Simulation summary

Formula	Symmetry	System	Functional	Mean electron mass [electron masses]
PbFCl-type LaSeF	-	-	DFT-r2SCAN	0.47
Li₃AgH₄Se₂S₂	P2	SL with (m, n) = (2, 2)	DFT-HSE06	0.40
Al2SeSBr2	Pm	-	TPSS	0.34
ordered CdSi₀.₅Ge₀.₅N₂	P222₁	SL with (m, n) = (2, 2)	TM	0.20